Calculated properties

scandium trialuminide in Pm$\bar{3}$m, no. 221, V_Al–Ar complex by DFT (r2SCAN) (remark: not checked against measurements; the small cell strains the interstitial, raising its energy) -> log₁₀(N$_{vac}$/N$_{host}$) for a trapped Ar fraction of 0.5 at T = 100 °C -49.6, log₁₀(N$_{vac}$/N$_{host}$) for a trapped Ar fraction of 0.5 at T = 400 °C -27.4, log₁₀(N$_{vac}$/N$_{host}$) for a trapped Ar fraction of 0.5 at T = 800 °C -17.1